Calculated properties

According to HSE06 on r²SCAN+rVV10 geometries, an unsupported (011) nanosheet comprising 8 cationic layers of orthorhombic Pca21-Hf₀.₅Zr₀.₅O₂ (polar c axis, alternating Hf and Zr planes, under -1.5% biaxial strain, clean surfaces) (remark: not checked against measurements) has an E_rel of the parent bulk at equal strain (ref. unstrained bulk m-phase, P21/c) of 84.4 meV per cation.